First-principles data

Within r²SCAN, KY2NbO6 (C2/m) is found to have a minimum optical phonon frequency ω_min at the Γ point (imaginary modes negative) of 97.94 cm⁻¹, a mean high-frequency relative permittivity of 3.824 and a static refractive index n(0) averaged over directions of 1.955.

Within HSE, MnAu5 (P-62m) (P = 3 GPa) is found to have a mean density of states in a window of roughly ±0.2 eV centred on EF of 0.262 states/eV per atom, a spin polarization near the Fermi level of -13.32 % and a maximum local spin moment of 4.590 Bohr magnetons.

NiAu4Cd (P4/mmm) was studied in r²SCAN, where its atomic volume equals 17 Å³/atom.

Li3Lu2ScPt3Pb3 (Imm2) was studied in GGA-PBEsol, where its E_f equals -0.7 eV atom⁻¹.

Within PET-OMAD-S (machine-learned potential), RuCuGa2 (P4/mmm) is found to have an elastic constant C11 of 238.7 GPa, an elastic constant C12 of 87.06 GPa, an elastic constant C13 of 143.1 GPa, an elastic constant C33 of 220.9 GPa and an elastic constant C44 of 91.63 GPa.

Within HSE, CsKH2I4 (I422) (remark: doubtful: two programs disagree under PBEsol; without LO-TO splitting) is found to have a top zone-centre optical mode of 682 cm⁻¹.

Within GGA-PBEsol, AlBN2 (R3m) (P = 6 GPa) is found to have a theoretical smallest valence-to-conduction band gap at the same k-point of 3.628 eV.

Cd2Zn5STe6 (R3m) was studied in r²SCAN, where its atomic volume equals 29 Å³/atom.

Within AM05, Mn2CdGe (I4mm) is found to have a mean density of states in a window of roughly ±0.2 eV centred on EF of 0.594 states/eV per atom and a Fermi velocity averaged over the Fermi surface of 2.240 10⁵ m/s.

Within SG4, Ti2Rh (I4/mmm) (-3.6% biaxial strain in the (001) plane, other dimensions held) is found to have a theoretical band-gap energy of 0.0 eV. In the lab, unstrained Ti2Rh (phase not stated) shows a band gap of 0 eV (a metal, no gap).

HfVF6 (Fm-3m) (same cell size and shape as HfNbF6) was studied in LAK, where its maximum local spin moment equals 2.699 Bohr magnetons.

Sn7Ge (Cm) (at 2 GPa) was studied in PET-OMat-S (machine-learned potential), where its minimum optical phonon frequency ω_min at the Γ point (imaginary modes negative) equals 26.02 cm⁻¹.

Within LDA, Cr3Ru (Immm) is found to have a mean density of states in a window of roughly ±0.2 eV centred on EF of 1.156 states/eV per atom and a Fermi velocity averaged over the Fermi surface of 3.205 10⁵ m/s.

Within r²SCAN, NaMgAsO4 (I-4) (at 5 GPa) is found to have a minimum optical phonon frequency ω_min at the Γ point (imaginary modes negative) of 152.4 cm⁻¹, a mean high-frequency relative permittivity of 2.434, a static refractive index n(0) averaged over directions of 1.560 and a birefringence Δn (ne − no) of -0.004.

Pb4GeSe3Te2 (R3m) (same cell size and shape as Pb4SnSe3Te2) was studied in r²SCAN (remark: doubtful: the cells may differ in a second way, such as a distortion that only some of them made, so their differences needn't come from the stated change; without LO-TO splitting), where its top zone-centre optical mode equals 149 cm⁻¹.

Within r²SCAN, PtAuBi3 (P2_1/m) is found to have a mean bond length between the Pt site and its 9 nearest neighbours of 2.924 angstrom.